formula & symmetry & case & method & remark & result \\
\hline
AuBa2Si & R3m & neutral barium vacancy (site 2 of 2), calculated in a cell of 28 atoms & HSE06 hybrid DFT & - & density of states within about 0.4 eV of the Fermi level 0.519 states/eV per atom \\
ZnTi2N & P6_3/mmc & - & r2SCAN meta-GGA & - & density of states within about 0.4 eV of the Fermi level 0.490 states/eV per atom \\
Ir2TaZrSi2 & P2_1/m & scandium substituting for tantalum, 1 out of 4 & HSE06 hybrid DFT & - & density of states within about 0.4 eV of the Fermi level 0.351 states/eV per atom \\
GaNi2Ti2 & P4/mbm & - & rMS-RPBEl & - & density of states within about 0.4 eV of the Fermi level 0.612 states/eV per atom \\
InSr5Ge2 & Fmmm & aluminum substituting for indium, 1 out of 4 & DFT (PBEsol) & - & density of states within about 0.4 eV of the Fermi level 0.765 states/eV per atom \\
AlZr5Sb3 & P6_3/mcm & neutral antimony-on-aluminum antisite, calculated in a cell of 36 atoms & r²SCAN-L & - & density of states within about 0.4 eV of the Fermi level 0.477 states/eV per atom \\
Mo10Si5P & I422 & antimony substituting for silicon (next to 8 Mo and 2 P), 1 out of 15 & HSE06 hybrid DFT & - & density of states within about 0.4 eV of the Fermi level 0.547 states/eV per atom \\
WAs2 & C2/m & platinum substituting for tungsten, doped with 5% platinum & HSE06 hybrid DFT & - & density of states within about 0.4 eV of the Fermi level 0.251 states/eV per atom \\
A15 Mo3Ge & - & tantalum substituting for germanium, 1 out of 8 & DFT (PBEsol) & - & density of states within about 0.4 eV of the Fermi level 0.552 states/eV per atom \\
alpha-Nb2C & Pnma & vanadium substituting for niobium (site 2 of 2), 1 out of 16 & HSE06 hybrid DFT & - & density of states within about 0.4 eV of the Fermi level 0.236 states/eV per atom \\
PdCuZnAl & P4mm & - & HISS & - & density of states within about 0.4 eV of the Fermi level 0.205 states/eV per atom \\
Al4Ga3N3As4 & Imm2 & silicon substituting for arsenic (site 2 of 4), doped with 25% silicon & r2SCAN meta-GGA & doubtful & density of states within about 0.4 eV of the Fermi level 0.143 states/eV per atom \\
gamma-Fe & - & substitutional antimony, 1 out of 27 & MS-PBEl & - & density of states within about 0.4 eV of the Fermi level 0.997 states/eV per atom; spin polarisation near the Fermi level -67.56 %; net spin moment of the cell 70.53 μB; largest spin moment on one atom 2.775 μB \\
Nb2Te3 & P21/m & - & DFT (PBEsol) & doubtful: it relaxed to a cell whose proportions differ from the given one's by over 8% & density of states within about 0.4 eV of the Fermi level 0.510 states/eV per atom \\
SnTiZrHfS8 & P2/m & - & DFT-LDA & - & density of states within about 0.4 eV of the Fermi level 0.139 states/eV per atom \\
Ti2AgCuAl2 & Amm2 & neutral Ag-on-Ti antisite (next to 3 Ag, 5 Al, 4 Cu and 4 Ti), 36-atom cell & DFT (PBEsol) & - & density of states within about 0.4 eV of the Fermi level 0.810 states/eV per atom; spin polarisation near the Fermi level -4.64 %; net spin moment of the cell 7.705 μB; largest spin moment on one atom 0.880 μB \\